- CH3COOH adsorbed on clean GaN(10-10), non-dissociative adsorption, θ = 1.01 nm⁻²: r²SCAN+rVV10 (remark: at best metastable, as a reacted form is lower in r2SCAN+rVV10) deformation energy of the surface 0.56 eV, deformation energy of the adsorbate 2.63 eV, interaction energy of the deformed adsorbate and surface -4.82 eV, nonlocal dispersion term of the adsorption energy -0.34 eV